First-principles data

DD-RSH-CAM run on MgZnO2 [Pmc21], Al on Mg's site, an ordered alloy (remark: a further charge may be stable; this method missed its lab check) finished: highest stable charge = 1 e, lowest stable charge = 0.00 e